PBE predicts that C at the N position in willemite-II Si3N4 (space group I-43d, #220) (1 in 16) has a substitution energy of 2.97 eV.
PBE predicts that a (010)-oriented surface of ScInN2 (space group Pmmn, #59) (4.6 Å film) has a theoretical band gap of 1.17 eV.
B3LYP predicts that Hg substituting for Ga (site 2 of 5) in Ga5Al3N8 (space group P3m1) (1 in 15) (remark: doubtful: the moment doesn't fit the electron count, so bands are partly filled on this k-mesh) has a theoretical widest gap near the Fermi level of 2.254 eV, a theoretical gap between filled and empty levels of 0.000 eV, a net spin moment of the cell of 0.556 μB and a largest spin moment on one atom of 0.141 μB.
optB88-vdW predicts that P substituting for C in Zr4Al2CN (space group P-3m1) (1 in 4) (remark: doubtful: it includes the strain energy of another functional's geometry) has a substitution energy of 0.48 eV.
LDA predicts that Sn5GeN8 (space group Pm, #6) (remark: doubtful: the gap is so narrow that the bands may be inverted) has a mean electron effective mass of 0.12 electron masses.
PBEsol predicts that the (110) surface of TiNbGe2Si2 (space group F222) (4.2 Å film) has a surface energy of 1.55 J/m².
LDA predicts that Ga substituting for Mg in MgSiO3 (space group C2/m) (1 in 6) (remark: doubtful: it includes the strain energy of another functional's geometry) has a substitution energy of 4.43 eV.
PBE gives a (11-20)-oriented surface of InAlNSb (space group R3m, #160) (3.8 Å film) a surface energy of 0.28 J/m².
r2SCAN gives BaPbMoWO8 (space group I-4, #82) a theoretical band gap of 3.85 eV.
LDA gives the neutral Cr vacancy in MoCrTe4 (space group P-6m2, #187) (24-atom cell) a density of states within about 0.4 eV of the Fermi level of 0.584 states/eV per atom, a net spin moment of the cell of 0.000 μB and a largest spin moment on one atom of 0.000 μB.
In experiments on WN (P-6m2), the formation enthalpy is -24.5 kJ/mol, or -0.127 eV/atom (δ, WC-type, 298 K). r2SCAN predicts that delta-WN (space group P-6m2) (remark: doubtful: it includes the strain energy of another functional's geometry) has a formation energy of -0.19 eV per atom.
PBE+D3 predicts that a (010)-oriented surface of Ga5P4As (space group Cm, #8) (7.8 Å film) has an electron affinity of 4.12 eV.
Experimentally, TiSi2 (Fddd) has a work function of 3.95 eV. PBE predicts that a (001)-oriented surface of C54-TiSi2 (4.3 Å film) has a work function of 3.93 eV.
PBEsol gives Sn2Ge3Se2Te2S (space group Cm, #8) (remark: doubtful: the gap is so narrow that the bands may be inverted) a hole mass (harmonic mean over directions) of 0.162 m_e.
MACE-MPA-0 (machine-learned potential) gives GaAlNP (space group R3m) a shear modulus (Hill average) of 42.84 GPa, a Young's modulus (Hill average) of 110.7 GPa, an elastic constant C11 of 144.6 GPa, an elastic constant C12 of 58.53 GPa, an elastic constant C13 of 49.77 GPa and an elastic constant C33 of 195.0 GPa.
LDA predicts that an isolated sheet of WMoS4 (space group Pm, #6) (1 layer) has an electron affinity of 4.27 eV.